Crystal  Space group  Case  Method  Remark  Result
bare Cu(111)  -  surface Cu atom (bonded to 9 Cu, and to Si of the adsorbate; level with the adsorbate-free surface's top heavy atom; Cu-Cu 2.49 to 2.59 Å, Cu-adsorbate Si 2.28 Å) beside the adsorbed product of the step SiH2Cl2 → SiH2Cl* + Cl*, coverage 1.14 per nm²  RPBE ΔSCF on r2SCAN+rVV10 geometries  its lab check passed, but had no case like this; the product may have lower forms  core-level Cu 2p3/2 binding energy (from the Fermi level, calibrated to one measured line) 933.12 eV; core-level Cu 2p3/2 binding-energy shift (relative to the substrate's own line) 0.31 eV
InGaZnO4 in the amorphous phase  -  Zn atom (neighbours O at 1.92 and 2.00 Å; nearest metal Zn at 2.74 Å; 1.84 Å from the defect) with the most spin in its sphere at an O vacancy (charge +1; the missing O was bonded to 1 Ga and 2 Zn; nearest metals Zn at 1.8 Å, Zn at 2.6 Å, Ga at 3.5 Å, Zn at 3.6 Å and Zn at 3.6 Å)  HSE06 on r2SCAN geometries  not checked against measurements; a learned potential made the glass; it may ionize in a larger cell; the isotropic part lacks core polarization; this form is never the stable one in HSE06  isotropic ⁶⁷Zn hyperfine coupling 755 MHz; principal ⁶⁷Zn hyperfine value (smallest in size) 745 MHz; principal ⁶⁷Zn hyperfine value (middle in size) 746 MHz; principal ⁶⁷Zn hyperfine value (largest in size) 774 MHz
a-In-Ga-O (cation ratio In:Ga = 1:2)  -  Ga atom (bonded to 4 O; 1.74 Å from the defect) at an O vacancy (charge +2; the missing O was bonded to 1 In and 2 Ga; nearest metals Ga at 1.7 Å, Ga at 1.9 Å, In at 2.2 Å, In at 3.2 Å and Ga at 3.5 Å)  r²SCAN  such values missed their lab check; a learned potential made the glass  quadrupole coupling C_Q of ⁷¹Ga -20.4 MHz; field-gradient asymmetry η 0.55
SiO2 (amorphous, 4.1 surface OH per nm²)  -  O atom (in a molecule with no bond to the surface; bonded to C and Si; accepting an H bond from O) of intact adsorbed (3-aminopropyl)triethoxysilane, 0.69 nm⁻² coverage  r2SCAN ΔSCF on r2SCAN+rVV10 geometries  its lab check passed, but had no case like this; one small patch, and a learned potential made the glass; the surface is metastable, as it has a lower form  core-level O 1s binding energy (from the vacuum level of the adsorbate-free surface, calibrated to one measured line) 538.32 eV; core-level O 1s binding-energy shift (relative to the substrate's own line) 0.12 eV; initial-state part of the O 1s shift (relative to the substrate's own line) 0.24 eV; final-state (screening) part of the O 1s shift (relative to the substrate's own line) -0.12 eV
reaction [AsO2(OH)2]⁻(aq) ⇌ [AsO3(OH)]²⁻(aq) + H⁺(aq)  -  -  PBE0-D3(BJ)/SMD//B3LYP-D4 with no outer waters and a literature proton hydration energy  the same calculation in ωB97M-V/SMD missed its lab check; the method's mean absolute error on like measurements is 4.1 log units  pKa at 25 °C 14.9
the gas-phase dissociation PH2F⁺ → PH2 + F⁺  -  -  ωB97M-V//ωB97X-D3(BJ)  not checked against measurements  dissociation energy at 0 K 12.23 eV
hydroxylated monoclinic HfO2(-111), with 2.3 terminal OH and 2.3 bridging OH per nm²  -  C atom (in C12H15HfO; bonded to H, 2 C and Hf; one of 8 alike) of the adsorbed product of the step O-Hf(MeCp)2(OMe)* + H2O → O-Hf(MeCp)2(OH)* + MeOH (earlier: Hf(MeCp)2Me(OMe) binds at O-H and loses Me as CH4), coverage 0.76 per nm²  r2SCAN ΔSCF on r2SCAN+rVV10 geometries  not checked against measurements; the product may have lower forms  core-level C 1s binding-energy shift (relative to C bonded to H, 2 C and Hf in gaseous Hf(MeCp)2Me(OMe), 1.42, 1.42 and 2.50 Å from its heavy neighbours) -0.05 eV; initial-state part of the C 1s shift (relative to C bonded to H, 2 C and Hf in gaseous Hf(MeCp)2Me(OMe), 1.42, 1.42 and 2.50 Å from its heavy neighbours) 0.83 eV; final-state (screening) part of the C 1s shift (relative to C bonded to H, 2 C and Hf in gaseous Hf(MeCp)2Me(OMe), 1.42, 1.42 and 2.50 Å from its heavy neighbours) -0.88 eV
CH3N(a) → CH2N(a) + H(a) on Al3Sc(111)-Al/Sc  -  -  harmonic transition-state theory on RPBE//rev-vdW-DF2  -  log10 of the forward rate constant in s⁻¹ (200 °C) 3.6; log10 of the forward rate constant in s⁻¹ (300 °C) 5.3; log10 of the forward rate constant in s⁻¹ (400 °C) 6.4; log10 of the backward rate constant in s⁻¹ (300 °C, per site at unit coverages) 10.1
PtCl(CO)2 on the silicon-terminated PtSi(011) surface, Miller index referred to axes b < a < c  -  -  RPBE//rev-vdW-DF2  the same calculation in rev-vdW-DF2 missed its lab check; a bond is so stretched that an adsorbate may be little more than its pieces; some starts fell apart, so it may be short-lived  formation energy (against Pt(s), CH4(g), H2O(g), HCl(g) and H2(g)) 3.60 eV
amorphous GeO2  -  -  r2SCAN on r2SCAN+rVV10 cells  a learned potential made the glass  theoretical gap with tail states 4.08 eV
molecular O2 trapped interstitially in an amorphous In/Ga/Zn oxide, In:Ga:Zn = 3:1:1  -  cavity-adjacent site, triplet η¹-O2 when q = 0, terminal O not metal-coordinated, bound O at r(In–O) = 2.61 Å, E_C − E_F = 0, relative to O2(g)  HSE06  a learned potential made the glass; not checked against measurements, and a related check on crystals missed; without dispersion; one site in one model  formation energy (charge 0) 1.27 eV; formation energy (charge -1) 0.88 eV; formation energy (charge -2) 1.02 eV
the reaction CO2* → CO* + O* on Ni/Si-terminated NiSi(010) (axes b < a < c)  -  -  harmonic transition-state theory on rev-vdW-DF2  this method missed its lab check on barriers  log10 of the forward rate constant in s⁻¹ (200 °C) 7.9; log10 of the forward rate constant in s⁻¹ (300 °C) 8.9; log10 of the forward rate constant in s⁻¹ (400 °C) 9.6; log10 of the backward rate constant in s⁻¹ (300 °C, per site at unit coverages) 2.1; log10 of the reaction probability per collision from the gas (300 °C) 0.0
bare Si(001)-2×1 surface  -  reaction C2H2(g) → C2H2* (addition to dangling bonds; one C atom bonds to each site) at the two atoms of one dimer (bare Ge and bare Ge), in-plane supercell area 2.36 nm²  transition-state theory on rev-vdW-DF2//r2SCAN+rVV10  r2SCAN+rVV10 missed its lab check on barriers  log10 of the rate constant of crossing the barrier in s⁻¹ (from the adsorbed state, 800 °C) 11.0; log10 of the rate constant of crossing the barrier in s⁻¹ (from the adsorbed state, 1000 °C) 11.1
isolated neutral Se–Zr atom pair  -  lowest-lying state found, central collision (b = 0), energy in the centre-of-mass frame  scalar-relativistic LDA  not checked against measurements  distance of closest approach (at 1 eV) 1.733 Å; distance of closest approach (at 3 eV) 1.688 Å; distance of closest approach (at 10 eV) 1.574 Å; distance of closest approach (at 30 eV) 1.390 Å; distance of closest approach (at 100 eV) 1.118 Å; distance of closest approach (at 300 eV) 0.861 Å
reaction NH2* → NH* + H* on Si-terminated ZrSi2(021) (axes c < a < b)  -  -  r2SCAN+rVV10//rev-vdW-DF2  not checked against measurements  reaction energy (each species adsorbed separately) -0.03 eV
surface reaction CHNH2(a) → CHNH(a) + H(a) on the Si termination of HfSi(210) (unit cell axes b < c < a)  -  -  RPBE//rev-vdW-DF2  not checked against measurements  reaction energy (each species adsorbed separately) 0.33 eV
stack of SiO2 on Si3N4 (model 2)  -  interface-1  TASK  one small model of the interface; the same calculation in HSE06 missed its lab check  valence band offset (VBM of amorphous Si3N4 less that of amorphous SiO2) 2.67 eV; conduction band offset (CBM of amorphous SiO2 less that of amorphous Si3N4) 1.31 eV
SiBrI2(a) → SiI2(a) + Br(a) on the Si-terminated (112) face of the tetragonal polymorph of MoSi2  -  -  optB88-vdW//rev-vdW-DF2  the same calculation in rev-vdW-DF2 missed its lab check; the surface itself rearranges  activation barrier from the adsorbed reactant 0.49 eV
clean Ru(0001) surface  -  reaction C3H8ClSi* + H2O → SiMe3Cl + OH* at a full inhibitor layer of chlorotrimethylsilane (bound by SiMe3Cl → SiC3H8Cl* + ½ H2; 1.9 per nm²), in-plane cell area 1.57 nm², pressure of the gas 10 Pa  transition-state theory on rev-vdW-DF2//r2SCAN+rVV10  r2SCAN+rVV10 missed its lab check on layers' densities and losses; a barrierless path may exist; some of the layer's molecules broke further as it was packed; the reference surface relaxed to a lower form; the surface rearranged as it relaxed  log10 of the reverse rate constant in s⁻¹ (250 °C) 3.3; log10 of the reaction probability per collision (250 °C) -11.9
aqueous equilibrium [Al(H2O)6]³⁺ + C10H12N2O8⁴⁻ ⇌ [Al(C10H12N2O8)]⁻ + 6 H2O  -  ligand, in any protonation state: ethylenediaminetetraacetate  PBE0-D3(BJ)/SMD//B3LYP-D4 with no outer waters  the same calculation in ωB97M-V/SMD missed its lab check; the method's mean absolute error on like measurements is 8.8 log units  log10 of the binding constant at 25 °C 67.2
surface reaction MoOBr2_ads → MoBr2_ads + O_ads on single-crystal Mo(110)  -  -  optB88-vdW//rev-vdW-DF2  the same calculation in rev-vdW-DF2 missed its lab check; the saddle has no imaginary mode on a rigid slab; the barrier may be too low, as DFT didn't follow the whole path; the top lies below the separated reactants or products  activation barrier from the adsorbed reactant -0.01 eV
diamond cubic Si  #227  Al–vacancy pair (AlSi–VSi), charge -1, spin 1, about D3d symmetry, nucleus: Si with 4 Si at 2.35 to 2.36 Å, 3.96 Å from the atom with the most spin, mean of 12 alike  HSE06  the ground state is unsure; the isotropic part lacks core polarization  principal ²⁹Si hyperfine value (smallest in size) -2.82 MHz; principal ²⁹Si hyperfine value (middle in size) -2.88 MHz; principal ²⁹Si hyperfine value (largest in size) -7.19 MHz
SiHCl2_ad → SiCl2_ad + H_ad on IrSi (011) (Si-terminated, axes b < a < c)  -  -  harmonic transition-state theory on optB88-vdW//rev-vdW-DF2  the same calculation in rev-vdW-DF2 missed its lab check on barriers; a lower path, on which other bonds change too, may exist  log10 of the forward rate constant in s⁻¹ (200 °C) 9.1; log10 of the forward rate constant in s⁻¹ (300 °C) 9.9; log10 of the forward rate constant in s⁻¹ (400 °C) 10.4; log10 of the backward rate constant in s⁻¹ (300 °C, per site at unit coverages) 7.2
Ta_6 on single-layer WSe2  -  most stable cluster geometry obtained, surface reaction not included  HSE06+D3(BJ)//r2SCAN+rVV10  the same calculation in r2SCAN+rVV10 missed its lab check; rests on an intact structure that is metastable against reacting with the surface  binding energy per atom against isolated adatoms (positive if bound) 3.33 eV; energy to split into adsorbed clusters of 4 and 2 atoms 6.59 eV
fluorite-type CoSi2  #225  W at the Co position (WCo)  r²SCAN  not checked against measurements  lowest principal value of the elastic dipole (positive if it expands the crystal) 3.8 eV; middle principal value of the elastic dipole (positive if it expands the crystal) 17.6 eV; highest principal value of the elastic dipole (positive if it expands the crystal) 17.6 eV
AlN(10-10) slab with a single H adsorbed on every top-layer N and a single NH2 on every top-layer Al  -  band of the Al-N stretch of NH2 bonded to Al (mixed with the motion of the slab's own bonds; one mode per cell) at the reacting site after the step N-H* + Hf(NMe2)4 → N-Hf(NMe2)3* + HNMe2, 0.9 nm² per periodic cell  r2SCAN+rVV10  not checked against measurements; noisy force constants; the product may have lower forms  infrared intensity (per cell, field normal to the surface) 16 km/mol
clean amorphous Al2O3  -  surface O atom (bonded to 2 Al, and to Al of the adsorbate; 0.1 Å above the adsorbate-free surface's top heavy atom; one of 2 alike) beside reacted AlMe2Cl (split into C2H6Al (on Al and O) and Cl (on Al)), 0.90 nm⁻² coverage  PBEsol ΔSCF on r2SCAN+rVV10 geometries  its lab check passed, but had no case like this; one small patch, and a learned potential made the glass; other products may be lower  core-level O 1s binding energy (from the vacuum level of the adsorbate-free surface, calibrated to one measured line) 537.32 eV; core-level O 1s binding-energy shift (relative to the substrate's own line) 0.43 eV
Os2Al3-type Ru2Al3(110) with one adsorbed N atom per cell  -  155 Å² surface cell  r2SCAN + Boltzmann transport  this method missed its lab check on pure metals  diffuseness 1 - p of electron scattering (share of drift momentum lost, 0 if specular) 0.539; added resistivity times thickness per surface of a thick film (averaged over current directions) 27.47 μΩ cm nm; added resistivity times thickness per surface of a thick film (current along [1-10]) 22.01 μΩ cm nm; added resistivity times thickness per surface of a thick film (current along [001]) 32.88 μΩ cm nm; diffuse-scattering cross-section per defect 18.8 Å²; rise in resistivity times thickness over the clean surface's, scaled to one defect per nm² 9.56 μΩ cm nm
polar orthorhombic (Pca21) ZrO2 with Mn on 9.38% of the cation sites and compensating vacancies on 4.69% of the O sites  -  stress-free, one quasi-random Zr29Mn3O61 cell, uniform polarization reversal through the tetragonal structure  LDA  not checked against measurements; a more distorted form of the stress-free polar phase is lower; probably an upper bound; an electronic state is unsure; the tetragonal structure is no minimum here, so the path may pass by others  switching barrier 10.2 meV per formula unit
intrinsic (111) stacking fault in compositionally disordered zinc-blende In0.25Ga0.75P  -  local composition same as the bulk alloy (unsegregated)  r²SCAN  this method missed its lab check  fault energy 35.6 mJ/m²
Ga_Al point defect close to the interface of amorphous Al2O3 on amorphous InGaZnO4  -  5.1 Å into the amorphous Al2O3 from interface 1, at a site bonded to 5 O, Fermi level at the VBM of amorphous InGaZnO4, against α-Ga and fcc Al  HSE06  one site in one model; a hybrid's energy for a metal is a doubtful reference; not checked against measurements  formation energy (charge 0) 3.16 eV
an adatom of Mo on free-standing monolayer phosphorene  -  -  dielectric-dependent range-separated hybrid r2SCAN  -  most stable charge with Fermi level in mid gap 0.00 e; highest stable charge 1 e; lowest stable charge -1 e